Compound	Case	Functional	Remark	Result
amorphous oxide of Ga and Zn in the atomic ratio 1:1	O atom (neighbours Ga at 1.83 Å (which has 4 O), Zn at 1.93 Å (4 O), Zn at 1.97 Å (5 O)), pristine structure from quench run 1, 1 eV line broadening, absolute energy scale set by the measured peak of ZnO	LAK with a full core hole on r2SCAN geometries	such values missed their lab check; a learned potential made the glass	oxygen K-edge photoabsorption onset (defined by σ reaching 0.25 Mb) 532.20 eV; centre of gravity of the oxygen K-edge X-ray absorption spectrum over 528–548 eV 538.45 eV; O K-edge XANES peak energy (peak 1 of 2) 534.8 eV; energy of the 2nd of 2 peaks in the O K-edge XANES 538.0 eV
low-density amorphous InGaZnO₄ (5.24 g/cm³)	O atom (neighbours Ga at 1.82 Å (which has 4 O), Zn at 1.99 Å (5 O), In at 2.05 Å (6 O)), pristine structure from quench run 5, 1 eV line broadening, absolute energy scale set by the measured peak of ZnO	r2SCAN with half a core hole	such values missed their lab check; a learned potential made the glass	oxygen K-edge photoabsorption onset (defined by σ reaching 0.25 Mb) 532.03 eV; centre of gravity of the oxygen K-edge X-ray absorption spectrum over 528–548 eV 539.23 eV; O K-edge XANES peak energy (peak 1 of 4) 534.3 eV; energy of the 2nd of 4 peaks in the O K-edge XANES 538.7 eV; O K-edge absorption peak energy (3rd of 4 peaks) 542.5 eV; 4th peak energy in O K-XANES (of 4 peaks) 545.2 eV
amorphous oxide with a metal composition of In:Ga:Zn = 2:1:2	O atom (neighbours Ga at 1.88 Å (which has 4 O), In at 2.06 Å (5 O), In at 2.30 Å (6 O); 2.24 Å from the defect) at an O vacancy (charge +2; the missing O was bonded to 2 In and 1 Ga; nearest metals Ga at 2.0 Å, In at 2.2 Å, In at 2.5 Å, Ga at 3.3 Å and Zn at 3.6 Å), 1 eV broadening, energies calibrated against the measured ZnO peak	r2SCAN with half a core hole	such values missed their lab check; a learned potential made the glass; includes a lasting rearrangement of the glass	oxygen K-edge photoabsorption onset (defined by σ reaching 0.25 Mb) 530.90 eV; centre of gravity of the oxygen K-edge X-ray absorption spectrum over 528–548 eV 538.52 eV; O K-edge XANES peak energy (peak 1 of 6) 532.4 eV; energy of the 2nd of 6 peaks in the O K-edge XANES 534.7 eV; O K-edge absorption peak energy (3rd of 6 peaks) 537.3 eV; 4th peak energy in O K-XANES (of 6 peaks) 540.8 eV
amorphous oxide of In and Ga in the atomic ratio 1:5	O atom (of a hydroxyl; neighbours Ga at 2.19 Å (which has 6 O), In at 2.25 Å (5 O), In at 2.31 Å (6 O); H at 0.971 Å; 0.97 Å from the defect) at interstitial H (charge +1; as a hydroxyl; nearest metals Ga at 2.5 Å, In at 2.6 Å, Ga at 2.6 Å, In at 2.6 Å and Ga at 2.7 Å), 1 eV broadening, energies calibrated against the measured ZnO peak	r2SCAN with half a core hole	such values missed their lab check; a learned potential made the glass	oxygen K-edge photoabsorption onset (defined by σ reaching 0.25 Mb) 533.59 eV; centre of gravity of the oxygen K-edge X-ray absorption spectrum over 528–548 eV 539.80 eV; O K-edge XANES peak energy (peak 1 of 4) 536.9 eV; energy of the 2nd of 4 peaks in the O K-edge XANES 538.8 eV; O K-edge absorption peak energy (3rd of 4 peaks) 542.2 eV; 4th peak energy in O K-XANES (of 4 peaks) 545.9 eV
amorphous oxide with a metal composition of In:Ga:Zn = 1:4:1	O atom (neighbours Ga at 1.85 Å (which has 5 O), Ga at 1.93 Å (5 O), In at 2.11 Å (5 O)), pristine structure from quench run 7, 1 eV line broadening, absolute energy scale set by the measured peak of ZnO	r2SCAN with half a core hole	such values missed their lab check; a learned potential made the glass	oxygen K-edge photoabsorption onset (defined by σ reaching 0.25 Mb) 531.99 eV; centre of gravity of the oxygen K-edge X-ray absorption spectrum over 528–548 eV 538.96 eV; O K-edge XANES peak energy (peak 1 of 3) 535.2 eV; energy of the 2nd of 3 peaks in the O K-edge XANES 536.7 eV; O K-edge absorption peak energy (3rd of 3 peaks) 543.5 eV
amorphous oxide of In and Ga in the atomic ratio 2:1	mean spectrum of 8 random O atoms, pristine structure from quench run 8, 1 eV line broadening, absolute energy scale set by the measured peak of ZnO	r2SCAN with a full core hole	such values missed their lab check; a learned potential made the glass	oxygen K-edge photoabsorption onset (defined by σ reaching 0.25 Mb) 532.08 eV; centre of gravity of the oxygen K-edge X-ray absorption spectrum over 528–548 eV 538.41 eV; position of the only O K-edge absorption peak 534.2 eV
amorphous Ga-Zn oxide (Ga:Zn = 1:2)	O atom (neighbours Ga at 1.86 Å (which has 4 O), Ga at 1.91 Å (4 O), Zn at 2.05 Å (4 O), Zn at 2.05 Å (4 O); 3.43 Å from the defect) at an O vacancy (charge +2; the missing O was bonded to 1 Ga and 2 Zn; nearest metals Zn at 2.5 Å, Zn at 2.5 Å, Ga at 2.9 Å, Ga at 3.1 Å and Ga at 3.4 Å), 1 eV broadening, energy scale calibrated to ZnO's measured peak	r2SCAN with a full core hole	such values missed their lab check; a learned potential made the glass; includes a lasting rearrangement of the glass	oxygen K-edge photoabsorption onset (defined by σ reaching 0.25 Mb) 532.97 eV; centre of gravity of the oxygen K-edge X-ray absorption spectrum over 528–548 eV 539.08 eV; O K-edge XANES peak energy (peak 1 of 2) 536.0 eV; energy of the 2nd of 2 peaks in the O K-edge XANES 537.9 eV
amorphous oxide of In and Zn in the atomic ratio 1:2	O atom (of a hydroxyl; neighbours Zn at 2.03 Å (which has 5 O), Zn at 2.05 Å (4 O), In at 2.26 Å (6 O); H at 0.969 Å; 0.97 Å from the defect) at interstitial H (charge +1; as a hydroxyl; nearest metals Zn at 2.4 Å, Zn at 2.4 Å, Zn at 2.5 Å, Zn at 2.6 Å and In at 2.8 Å), 1 eV broadening, energies calibrated against the measured ZnO peak	r2SCAN with half a core hole	such values missed their lab check; a learned potential made the glass	oxygen K-edge photoabsorption onset (defined by σ reaching 0.25 Mb) 533.61 eV; centre of gravity of the oxygen K-edge X-ray absorption spectrum over 528–548 eV 539.92 eV; O K-edge XANES peak energy (peak 1 of 2) 536.8 eV; energy of the 2nd of 2 peaks in the O K-edge XANES 539.1 eV